Computed values

an extra Co atom in amorphous TeO2 (charge +2, Fermi level at mid-gap, mean over cells' lowest sites) was studied in DD-PBE0 on r2SCAN geometries (remark: not checked against measurements; a learned potential made the glass), where its solution energy (atomic Co reference) equals -4.81 eV. Within DFT-r2SCAN, a Ga(B) center in hexagonal TiB2 (#191) (remark: not checked against measurements; may not be converged with the cell's size) is found to have a Ga impurity formation energy, referenced to bulk Ga and bulk B of 4.14 eV. Within PBEsol on r2SCAN geometries, Sn on B's site in ZrB2 (P6/mmm) (remark: not checked against measurements; may not be converged with the cell's size) is found to have a Sn impurity formation energy, referenced to bulk Sn and bulk B of 6.80 eV. Within DFT-r2SCAN, a B(i) center in orthorhombic TiSi2 (#63) (most stable position, B coordination: 3 Si + 2 Ti, B precursor: B2H6, by-product: H2) (remark: not checked against measurements) is found to have a solution energy without ZPE correction of 2.43 eV and a ZPE-corrected solution energy of 2.12 eV.